According to DFT-LDA, ordered Ga0.5Al0.5Sb0.875As0.125 (R3m) (remark: doubtful: it includes the strain energy of another functional's geometry) has an energy of mixing from GaAlSb2 and GaAlAs2 in the R3m structure of 9.156 meV/atom.